Simulation summary

Crystal & Space group & System & Method & Result \\
\hline
Rh2In3 & P-3m1 & -0.8% uniaxial strain along [0001] & HISS & softest optical mode frequency at q = 0 (negative if unstable) 108.8 cm⁻¹ \\
ordered Rb0.5Na0.5NbO3 & Pm, monoclinic & - & MACE-MPA-0 (machine-learned potential) & incompressibility 79 GPa \\
LuAuOSe & Cmme & - & MACE-MPA-0 (machine-learned potential) & incompressibility 56 GPa \\
GaB3N4 & P-43m, cubic & - & RPA@r²SCAN & formation energy -0.8 eV atom⁻¹ \\
LaBa2SbO6 & Fm-3m, cubic & - & SevenNet-l3i5+D3(BJ) (machine-learned potential) & atomic volume 16 A^3/atom \\
B2 MnNi & Pm-3m, cubic & uniaxial strain ε = +3% along [001] & GGA-PBEsol & softest optical mode frequency at q = 0 (negative if unstable) 253.8 cm⁻¹ \\
ZnRh2Hf & Fm-3m, cubic & - & MS0 & formation energy -0.9 eV atom⁻¹ \\
Ti2B & R-3m & - & HSE & average DOS within approximately ±0.2 eV of the Fermi level 0.580 states/eV per atom; average vF 3.538 10⁵ m/s \\
ordered Mg0.5Hg0.5S & P-4m2, tetragonal & uniaxial strain ε = -2% along [100] & r²SCAN & softest optical mode frequency at q = 0 (negative if unstable) 48.77 cm⁻¹ \\
AgLi2Pd3Sc6 & Immm, orthorhombic & - & GGA-PBEsol & atomic volume 18 A^3/atom \\
Au2MgSrGe2 & P-3m1, trigonal & - & GGA-PBEsol & atomic volume 21 A^3/atom \\
Heusler GaNi2Ti & - & - & PET-OMAD-S (machine-learned potential) & incompressibility 169 GPa \\